First-principles data

With r²SCAN+rVV10, we obtain for RbNaTaCl6 in P-31c a cell volume per atom of 30.7 Å3/atom.